rhombohedral ScZr<sub>2</sub>Co<sub>9</sub> (R-3m, No. 166) was studied in r²SCAN, where its magnetization M equals 0.96 Bohr magnetons per atom.

Within r²SCAN, orthorhombic Mg<sub>2</sub>PdAu<sub>5</sub> (Pbam, No. 55) is found to have an optical absorption per unit volume of a small spherical particle in water between 400 and 700 nm of 22 μm²/μm³ and an optical absorption per unit volume of a small spherical particle in water between 700 and 1350 nm of 3.3 μm²/μm³.

Within r2SCAN+rVV10, monoclinic Sr<sub>2</sub>PtAs<sub>2</sub> (C2/m, No. 12) is found to have a modulus of elasticity in shear of 33.2 GPa, an elastic modulus of 84.3 GPa, a Poisson coefficient of 0.27, a volumetric mass density of 6.78 g/cm³, an inverse volume compressibility of 60.5 GPa and an elastic anisotropy index Aᵁ of 0.31.

monoclinic Hf<sub>3</sub>Ni<sub>7</sub>As<sub>4</sub> (C2/m, No. 12) was studied in r²SCAN, where its number of 5d electrons per hafnium atom in filled states equals 3.2, its normalized first moment of the occupied Hf 5d projected density of states about E<sub>F</sub> equals -3.37 eV, its number of 3d electrons per nickel atom in filled states equals 8.9, its normalized first moment of the occupied Ni 3d projected density of states about E<sub>F</sub> equals -2.29 eV, its number of 4s electrons per arsenic atom in filled states equals 1.5 and its normalized first moment of the occupied As 4s projected density of states about E<sub>F</sub> equals -12.97 eV.

Within r²SCAN, tetragonal YRuRhSi<sub>2</sub> (I-4m2, No. 119) is found to have a product of resistivity and electron mean free path along the least favourable axis of 18.5 ×10⁻¹⁶ Ω m².

Within r2SCAN+U+rVV10, rhombohedral Tl<sub>2</sub>MnGeBr<sub>6</sub> (R-3, No. 148) is found to have an average QTAIM charge of Tl of 0.74 e, an average QTAIM charge of Mn of 1.35 e, an average QTAIM charge of Ge of 1.04 e and an average QTAIM charge of Br of -0.64 e.

Within r²SCAN, cubic LiCu<sub>2</sub>Ge (Fm-3m, No. 225) is found to have a Drude plasma energy ħΩ_p of 7.78 eV, a root-mean-square Fermi velocity of 11.3 ×10⁵ m/s and a product of electrical resistivity ρ and carrier mean free path λ of 9.30 ×10⁻¹⁶ Ω m².

Within r²SCAN, Ni12ZnIn3 (P4/mmm) is found to have a magnetization M of 0.27 Bohr magnetons per atom.

Dy6IrO12 (R-3) was studied in r²SCAN, where its absolute local spin moment on Ir with SOC included and 4f moments omitted equals 1.15 μB.

orthorhombic NiRh<sub>2</sub>Ir<sub>2</sub> (Immm, No. 71) was studied in r²SCAN, where its V/N equals 13.3 A^3/atom.

Rh4BeSi2 (P4/mmm) was studied in r²SCAN, where its reflectance at 450 nm equals 44 %, its reflectance at 550 nm equals 48 %, its reflectance at 633 nm equals 53 % and its reflectance at 650 nm equals 53 %.

trigonal Hf<sub>3</sub>GaCN (P-3m1, No. 164) was studied in r²SCAN, where its real part of the dielectric constant at a wavelength of 633 nm equals 2.2 and its ε″(633 nm) equals 22.

Within r2SCAN+U, triclinic V<sub>3</sub>O<sub>5</sub> (trivanadium pentoxide) (P-1, No. 2) is found to have a nearest-neighbour bond length d(V–O) of 1.74 Å.

Within r²SCAN, monoclinic K<sub>2</sub>PbRh<sub>2</sub>O<sub>6</sub> (C2/m, No. 12) is found to have a theoretical direct band gap of 1.69 eV and a theoretical E<sub>g</sub> (with SOC) of 1.36 eV.

monoclinic Zn (zinc metal) (C2/m, No. 12) was studied in r²SCAN, where its incompressibility equals 79 GPa. Experimentally, Zn (P63/mmc) has a bulk modulus of 58 GPa.

rhombohedral V<sub>3</sub>Fe<sub>3</sub>Al<sub>2</sub> (R3m, No. 160) was studied in r²SCAN, where its average QTAIM charge of V equals 0.63 e, its average QTAIM charge of Fe equals -1.64 e and its average QTAIM charge of Al equals 1.51 e.